crystal & space group & functional & energy relative to the P31c structure [meV/atom] \\
\hline
willemite-II Si$_3$N$_4$ & - & GFN1-xTB (tight binding) & 68.16 \\
Ge$_3$N$_4$ & I$\bar{4}$3d, No. 220 & SevenNet-l3i5 (machine-learned potential) & 55.47 \\